Computed values

1. amorphous InGaZnO4 with 6.9 OH/nm², band of the Ga-C stretch of CH3 bonded to Ga (one mode per cell) at the reacting site after the step O-GaMe2* + H2O → O-GaMe(OH)* + CH4 (earlier: GaMe3 binds at O-H and loses Me as CH4), cell area 1.2 nm²: r2SCAN+rVV10 (remark: one small patch, and a learned potential made the glass; the product may have lower forms) mean length of the stretching bonds 1.935 Å, Cartesian force constant between the bond's two atoms (along the bond) 13.2 eV/Å²